First-principles data

Compound; Symmetry; System; Method; Remark; Result
δ-Al3Ni2; -; -; r2SCAN; -; ΔE_H* (r2SCAN) -0.28 eV
Au3Zr(021); Pmmn; -; r2SCAN; -; "ΔE_H* (r2SCAN) -0.27 eV; ΔE_Cl* (r2SCAN) -2.13 eV; r2SCAN-calculated ΔΔE_ads(H − Cl) 1.86 eV"
Ni5GeAs; P63cm; slab: large; r2SCAN; -; "ΔE_H* (r2SCAN) -0.84 eV; ΔE_N* (r2SCAN) -0.64 eV; r2SCAN-calculated ΔΔE_ads(H − N) -0.205 eV"
Ta5TiC6; C2/m; -; r2SCAN; -; "ΔE_H* (r2SCAN) 0.04 eV; ΔE_Cl* (r2SCAN) -1.51 eV; r2SCAN-calculated ΔΔE_ads(H − Cl) 1.55 eV"
AuCu2AsTe4(102); I-42m; -; r2SCAN; -; "ΔE_H* (r2SCAN) 0.03 eV; ΔE_Cl* (r2SCAN) -0.13 eV; r2SCAN-calculated ΔΔE_ads(H − Cl) 0.15 eV"
eta-Hf3N2(01-15); R-3m; -; r2SCAN; -; ΔE_H* (r2SCAN) -1.48 eV
WZr2Si2; P4/mbm; -; r2SCAN; -; "ΔE_H* (r2SCAN) -1.36 eV; ΔE_S* (r2SCAN) -3.19 eV; r2SCAN-calculated ΔΔE_ads(H − S) 1.82 eV"
Pb8Mn11(100); Pnma; -; r2SCAN; -; "ΔE_H* (r2SCAN) -0.60 eV; ΔE_Cl* (r2SCAN) -2.24 eV; r2SCAN-calculated ΔΔE_ads(H − Cl) 1.65 eV"
CuSbAs2(112); I-42d; -; r2SCAN; -; ΔE_H* (r2SCAN) -0.546 eV
Ni4La2GeP3(103); P4mm; -; r2SCAN; -; "ΔE_H* (r2SCAN) -0.12 eV; ΔE_S* (r2SCAN) -1.914 eV; r2SCAN-calculated ΔΔE_ads(H − S) 1.80 eV"
Zr4ScN(100); C2/c; -; r2SCAN; -; ΔE_H* (r2SCAN) -1.32 eV
perovskite VCdO3(120); Pnma; -; r2SCAN; -; ΔE_H* (r2SCAN) -0.59 eV
TiZr4N4(31-2); C2/m; slab: large; r2SCAN; -; ΔE_H* (r2SCAN) -0.75 eV
GaTa4C2(130); Cmcm; slab: large; r2SCAN; -; ΔE_H* (r2SCAN) -1.21 eV
half-Heusler RuZrSb; -; -; r2SCAN; −0.36 eV on another face; ΔE_H* (r2SCAN) -1.074 eV
Pd5Si2(111); C2/c; -; r2SCAN; -; "ΔE_H* (r2SCAN) -0.41 eV; ΔE_O* (r2SCAN) 0.09 eV; r2SCAN-calculated ΔΔE_ads(H − O) -0.50 eV"
TiZr2N; Immm; -; r2SCAN; -; "ΔE_H* (r2SCAN) -1.03 eV; ΔE(H*) − ΔE(OH*) computed with r2SCAN 1.37 eV"
VBa2N3(010); Cmce; -; r2SCAN; -; "ΔE_H* (r2SCAN) -0.37 eV; ΔE_S* (r2SCAN) -1.61 eV; r2SCAN-calculated ΔΔE_ads(H − S) 1.24 eV"
rock-salt HfN(100); -; slab: large; r2SCAN; -; ΔE_H* (r2SCAN) -0.70 eV
Nb5S4(110); I4/m; -; r2SCAN; -; ΔE_H* (r2SCAN) -0.14 eV
alpha-VSr2O4(001); I4/mmm; slab: large; r2SCAN; -; ΔE_H* (r2SCAN) -0.39 eV
Ta2Ga; I4/mcm; (112) surface; r2SCAN; -; ΔE_H* (r2SCAN) -1.05 eV
Mn8Si2B3(001); Pmmn; -; r2SCAN; -; "ΔE_H* (r2SCAN) -0.86 eV; ΔE_S* (r2SCAN) -2.63 eV; r2SCAN-calculated ΔΔE_ads(H − S) 1.77 eV"
In3Pd2Y3(010); Cmcm; slab: large; r2SCAN; -; "ΔE_H* (r2SCAN) -0.566 eV; CO adsorption energy (r2SCAN) -1.76 eV; ΔE(H*) − ΔE(CO*) computed with r2SCAN 1.19 eV"
Ga6PtRu5; Immm; -; r2SCAN; -; ΔE_H* (r2SCAN) -0.53 eV
fcc Fe(111); -; -; r2SCAN; -; ΔE_H* (r2SCAN) -0.79 eV
Cu4Te5Se; Pmmn; (100) surface; r2SCAN; -; "ΔE_H* (r2SCAN) 0.25 eV; ΔE_S* (r2SCAN) 0.19 eV; r2SCAN-calculated ΔΔE_ads(H − S) 0.06 eV"
AuLa(101); Pnma; slab: large; r2SCAN; -; ΔE_H* (r2SCAN) -0.422 eV
Nd3Te4(211); I-43d; -; r2SCAN; -; "ΔE_H* (r2SCAN) -0.61 eV; CO adsorption energy (r2SCAN) -2.38 eV; ΔE(H*) − ΔE(CO*) computed with r2SCAN 1.77 eV"
Mg2B(0001); P-3m1; slab: large; r2SCAN; -; ΔE_H* (r2SCAN) -0.25 eV
Pd3Ba2(010); Cmcm; -; r2SCAN; -; "ΔE_H* (r2SCAN) -0.52 eV; ΔE_O* (r2SCAN) -0.40 eV; r2SCAN-calculated ΔΔE_ads(H − O) -0.13 eV"
Ru2LaSi2N(001); I4/mmm; -; r2SCAN; -; ΔE_H* (r2SCAN) -0.394 eV